compound & system & theory & remark & smallest-magnitude principal value of the ¹⁷⁷Hf hyperfine tensor [MHz] & intermediate-magnitude principal value of the ¹⁷⁷Hf hyperfine tensor [MHz] & ¹⁷⁷Hf HFC principal value A$_{ii}$ (greatest in magnitude) [MHz] \\
\hline
monoclinic HfO$_2$ & Hf-site Mo, charge -1, spin 3/2, about C1 symmetry, nucleus: Hf with 7 O at 2.05 to 2.24 Å, 3.16 Å from the atom with the most spin & hybrid DFT (HSE06) & hardly checked against measurements for such a metal; the isotropic part lacks core polarization & 7.23 & 7.58 & 7.91 \\